Task: estimate the r²SCAN+rVV10 result for the band of the Si-O stretch of OH bonded to Hf and Si (mixed with the motion of the slab's own bonds; one mode per cell) at the reacting site after the step O-H* + HfBr4 → O-HfBr3* + HBr on α-cristobalite SiO2(101) with a single-silanol density of 4.9 nm⁻² (1.6 nm² cell) (remark: the product may have lower forms; less sure, as it couples to atoms that were held).
Answer: share of the named motion in the band 65 %